Computed values

When the (11-20) surface of InAlNSb in R3m (7.9 Å film) is calculated with GGA-PBE, the surface energy σ is 0.26 J m-2. When the neutral V_Mg defect (site 1 of 2) in Mg6SeSTe4 in #12 (36-atom supercell, referenced to the pure elements) is calculated with r²SCAN (remark: doubtful: it includes the strain energy of another functional's geometry), the defect formation enthalpy ΔH_f is 3.08 eV.